Simulation summary

compound & space group & theory & theoretical VBM–CBM gap [eV] \\
\hline
ZrTa2Te6 & C2/m & HSE & 0.00 \\